crystal	space group	case	functional	result	expt.
Bi5NaO8	No. 2	-	HSE06	calculated band gap 3.2 eV	-
InHo(221) surface	No. 221	-	PBEsol	surface energy 1.1 J/m^2	-
BiTaO4	Pnna	start: r²SCAN	GW (G₀W₀@r²SCAN)	calculated band gap 4.8 eV	BiTaO4 (phase not stated): band gap = 2.6 eV
Sr3Cu4Zn4	Immm	-	r²SCAN+rVV10	cell volume per atom 20 Å³/atom	-